formula; system; theory; remark; Arrhenius desorption energy E_des of the gaseous product, T = 250 °C [eV]; base-10 logarithm of the product desorption rate constant in s⁻¹ at 250 °C
NH2/NH-terminated amorphous Si3N4 (4.3 NH2/nm², 4.3 NH/nm²); reaction N-H* + SiMe3(NMe2) → N-SiMe3* + HNMe2 (SiMe3(NMe2) = (dimethylamino)trimethylsilane), 10 Pa gas pressure, 1.16 nm² cell; transition-state theory on rev-vdW-DF2//r²SCAN+rVV10; "not checked against measurements; its edge-sharing tetrahedra may be unusually reactive; one patch of a glass that a learned potential made; the slab has a lower form"; 0.34; 12.8
methylated amorphous SiO2 (a model of SiOCH), with 2.8 Si-CH3 and 1.4 OH per nm², carrying the product of O-H* + Ru(PhEt)(Et-chd) → O-Ru(PhEt)(Et-chd·H)*; reaction Ru(PhEt)(Et-chd·H)* + H2 → Ru(Et-chd·H)(H2)* + PhEt (with further changes of bonds), 10 Pa gas pressure, 1.45 nm² cell; transition-state theory on optB88-vdW//r²SCAN+rVV10; "not checked against measurements; a structure isn't fully relaxed; one patch of a glass that a learned potential made; other bonds change too; the slab may have a lower form; with estimated vibrations"; 0.59; 11.2
amorphous Al2O3 with 7.2 OH per nm²; "reaction Mo(MeCp)(CO)2(NO) → Mo(MeCp)(CO)(NO)* + CO (Mo(MeCp)(CO)2(NO) = dicarbonyl(methylcyclopentadienyl)(nitrosyl)molybdenum) at a full inhibitor layer of (dimethylamino)trimethylsilane (bound by SiMe3(NMe2) + H* → SiC3H9* + C2H7N; 2.7 per nm²), less one molecule per cell,, 1.11 nm² cell, gas at 10 Pa"; transition-state theory on HSE06-D3(BJ)//r²SCAN+rVV10; "not checked against measurements; one patch of a glass that a learned potential made; the slab has a lower form; with estimated vibrations"; 0.31; 10.9